First-principles data

Zr$_{2}$Sr$_{2}$O$_{3}$S$_{3}$ (Pmmm) by PBE => volume 19.9 Å³ per atom